When H interstitial in amorphous In-Zn-O (In:Zn = 1:5) is calculated with HSE06 (remark: a learned potential made the glass; probably too shallow; leaves out levels buried in the valence band), the std. dev. over sites of the occupied H KS level, charge -1 is 0.21 eV.
We ran DD-PBE0 on H interstitial in amorphous InGaZnO₄ (cooling rate 3 K/ps) (remark: a learned potential made the glass; leaves out levels buried in the valence band) and found that its std. dev. over sites of the occupied H KS level, charge -1 is 0.18 eV.
When H interstitial in amorphous In-Ga-Zn-O (In:Ga:Zn = 4:1:1) is calculated with r2SCAN (remark: a learned potential made the glass; probably too shallow; leaves out levels buried in the valence band), the std. dev. over sites of the occupied H KS level, charge -1 is 0.11 eV.
We ran DD-PBE0 on H interstitial in amorphous In-Ga-Zn-O (In:Ga:Zn = 3:1:1) (remark: a learned potential made the glass; leaves out levels buried in the valence band) and found that its std. dev. over sites of the occupied H KS level, charge -1 is 0.18 eV.
We ran HSE06 on interstitial H in amorphous In-Ga-Zn oxide (In:Ga:Zn = 5:1:6) (remark: a learned potential made the glass; probably too shallow; leaves out levels buried in the valence band) and found that its std. dev. over sites of the occupied H KS level, charge -1 is 0.14 eV.
When H interstitial in amorphous In-Ga-Zn-O (In:Ga:Zn = 10:1:1) is calculated with HSE06 (remark: a learned potential made the glass; probably too shallow; leaves out levels buried in the valence band), the std. dev. over sites of the occupied H KS level, charge -1 is 0.17 eV.
When interstitial H in amorphous In-Ga oxide (In:Ga = 3:1) is calculated with DD-PBE0 (remark: a learned potential made the glass; leaves out levels buried in the valence band; some of its traps are shallow in r2SCAN, and may ionise in a larger cell), the std. dev. over sites of the occupied H KS level, charge -1 is 0.26 eV.
We ran DD-PBE0 on H interstitial in amorphous In-Ga-O (In:Ga = 2:1) (remark: a learned potential made the glass; leaves out levels buried in the valence band) and found that its std. dev. over sites of the occupied H KS level, charge -1 is 0.17 eV.
When H interstitial in amorphous In-Ga-Zn-O (In:Ga:Zn = 2:1:2) is calculated with HSE06 (relaxed in HSE06) (remark: a learned potential made the glass; probably too shallow; leaves out levels buried in the valence band), the std. dev. over sites of the occupied H KS level, charge -1 is 0.20 eV.